Computed values

VMnSe3 (Pm), neutral selenium vacancy (next to 3 Mn and 1 V), 30-atom supercell, referenced to the pure elements
functional: r2SCAN+rVV10
remark: doubtful: the cells may be in different spin or electronic states, so their differences needn't come from the stated change
defect formation energy: 1.42 eV

keutschite (Cu2AgAsS4)
functional: DFT (r2SCAN)
unit cell dimension a: 5.530 Å
lattice parameter c: 10.17 Å

La2Mg (Fmmm)
functional: DFT (r2SCAN)
calculated band gap E_g: 0.00 eV

Nb8TaTi2, (001) film, ca. 12 Å thick, in the ordered crystal's own setting
functional: BEEF-vdW
electronic DOS in a window of about ±0.2 eV centered on the Fermi energy: 1.489 states/eV per atom

Y3LuAs2SbBi (Pm)
functional: PET-OMat-S (machine-learned potential)
aggregate shear-wave velocity V_S: 2.299 km/s
Debye temperature from elastic constants: 252.8 K

Hf3Ge2 (P4/mbm), bismuth at the hafnium position (4-fold site), 1 of 18 replaced
functional: r2SCAN+SOC
electronic DOS in a window of about ±0.4 eV centered on the Fermi energy: 0.523 states/eV per atom

Ga6NiFe (Pmn21)
functional: SCAN+rVV10
calculated band gap E_g: 0.00 eV

Cu4FeS4 (I-42m)
functional: DFT (r2SCAN)
V/N: 16.6 Å³ per atom

Ga3AlN2As2 (P1)
functional: DFT (PBEsol)
remark: doubtful: it relaxed to a cell whose proportions differ from the given one's by over 8%
V/N: 16.3 Å³ per atom

YB4 (P4/mbm), sulfur at the boron position (site 2 of 3), with 6.25% sulfur
functional: HISS
electronic DOS in a window of about ±0.4 eV centered on the Fermi energy: 0.131 states/eV per atom

Sn6SiO8 (F-43m), iron at the silicon position, 1 of 4 replaced
functional: r2SCAN+rVV10
ΔE_sub: 4.65 eV

Hg3S2Te (Cc)
functional: DFT (r2SCAN)
shortest interatomic contact: 2.549 Å

MoLa2O6 (I41/acd)
functional: DFT (PBEsol)
unit cell dimension a: 5.736 Å
lattice parameter c: 31.93 Å

VTi3Te8 (R-3m), neutral tellurium-on-titanium antisite defect, 24-atom supercell, referenced to the pure elements
functional: r2SCAN+D3(BJ)
defect formation energy: 3.60 eV

Sn4Au3Ba2Ge (P-4m2), neutral barium vacancy, 30-atom supercell, referenced to the pure elements
functional: DFT (PBEsol)
defect formation energy: 3.52 eV

Ti2Si3C5 (I-4m2)
functional: hybrid DFT (HSE06)
calculated widest band gap in the vicinity of the Fermi level: 1.076 eV
calculated highest occupied to lowest unoccupied eigenvalue gap: 1.076 eV

CsUCuSe3 (Cmcm), neutral Se vacancy (4-fold site), 36-atom cell
functional: DFT (PBEsol)
average outward relaxation of the first-neighbor shell around the defect: 0.212 Å
largest host-atom relaxation distance: 0.398 Å

CuCo (R-3m), (11-20) slab, 5.0 Å thick film
functional: PBEsol+SOC
electronic DOS in a window of about ±0.2 eV centered on the Fermi energy: 0.819 states/eV per atom
largest atomic spin magnetic moment: 1.812 μ_B
largest single-atom μ_orb (magnitude): 0.090 μ_B

CdIrRhAl (F-43m)
functional: DFT (PBEsol)
V/N: 14.8 Å³ per atom

Hf2CN4 (P-3m1), (10-11) slab, 5.7 Å thick film
functional: hybrid DFT (HSE06)
calculated band gap E_g: 3.94 eV

Ru2Ti3 (P4/mmm), (110) slab, 8.6 Å thick film
functional: r2SCAN+D3(BJ)-ATM
work function: 4.40 eV

SnHfSSe3, neutral sulfur-on-tin antisite defect in a sheet, periodic cell with 24 atoms
functional: HISS
remark: doubtful
ionization potential (IP): 6.80 eV

Al2B3P4As (R3m), (11-20) slab, 6.9 Å thick film
functional: hybrid DFT (HSE06)
calculated min. direct gap: 1.622 eV

Al2NiIr2Ru3 (P4/mmm), (110) slab, 5.8 Å thick film
functional: optB88-vdW
work function: 4.91 eV